First-principles data

Compound	Symmetry	System	Functional	Remark	Result
amorphous InGaZnO4 with a low mass density of 4.75 g cm⁻³	-	O atom (bonded to 4 Zn; 3.64 Å from the defect) at an O vacancy (charge 0; the missing O was bonded to 1 In and 2 Ga; nearest metals Ga at 1.5 Å, In at 1.9 Å, Ga at 2.7 Å, Zn at 3.2 Å and Zn at 3.3 Å)	LAK on r2SCAN geometries	such values missed their lab check; a learned potential made the glass	¹⁷O QCC (C_Q) 2.90 MHz
α-quartz SiO2	P3221	Br on the O site, spin-polarized, total moment 0 μB at charge state +1 and 1 μB at charge state 0	HSE06 + one-dimensional multiphonon theory	one vibration describes it poorly; from an extrapolated curve; other routes probably dominate; near or past the s-wave limit, so it only shows fast capture; such values missed their lab check badly, and real capture can be far faster	σn (direct multiphonon, 300 K, q = +1) 3.2e-17 cm²; σn (direct multiphonon, 150 K, q = +1) 1.8e-19 cm²; σn (direct multiphonon, 450 K, q = +1) 5e-16 cm²; direct multiphonon rate coefficient for electron capture at room temperature into the defect with initial charge q = +1 5.4e-10 cm³/s; Ea of the electron capture cross section around 300 K, defect initially in charge state +1 0.20 eV
unsupported 8-cation-layer HfO2 (100) slab cleaved from the tetragonal P42/nmc phase	-	Miller indices referred to a 3.6 × 3.6 × 5.2 Å cell, 3 HCl adsorbed per 37 Å² surface cell on each side	LDA on r2SCAN+rVV10 geometries	not checked against measurements; some molecules are loosely bound and turn easily; sensitive to the arrangement of H	abs(E_vac(top face) − E_vac(bottom face)) 0.00 eV
diamond cubic Si	Fd-3m	Y interstitial, most stable geometry for each charge state	HSE06	-	relaxation volume at charge +3, Fermi level at the top of the valence band 27.8 Å³; relaxation volume for q = +3, EF at the CBM 19.2 Å³; dΔE_f/dε for (001) in-plane biaxial strain (positive in tension), q = +3, εF = 0 at the VBM -214 meV/%; strain sensitivity of the charged-state formation energy at the VBM, q = +3, uniaxial tensile stress along [110], signed per unit tensile strain -100 meV/%